First-principles data

* CaHfO3 in R3c: PBEsol (remark: without LO-TO splitting) top zone-centre optical mode 782 cm^-1
* ZrTiN2 in P-6: HSE06 (remark: doubtful: it includes the strain energy of another functional's geometry) enthalpy of formation -1.44 eV/atom